Formula	Space group	System	Theory	Remark	Result
BeSnCTe	I212121	-	GGA-PBEsol	doubtful	N(E) within ~0.2 eV of EF 0.187 states/eV per atom
ZrWTi2N4	P-3m1	-	GGA-PBEsol	-	N(E) within ~0.2 eV of EF 0.548 states/eV per atom
SrNi₂As₂	I4/mmm	(001) biaxial strain, ε∥ = +3%, ε⊥ = 0	GGA-PBEsol	-	N(E) within ~0.2 eV of EF 0.637 states/eV per atom
CsCl-type CuZr	-	-	r²SCAN	-	N(E) within ~0.2 eV of EF 1.362 states/eV per atom; ⟨vF⟩ 2.937 10⁵ m/s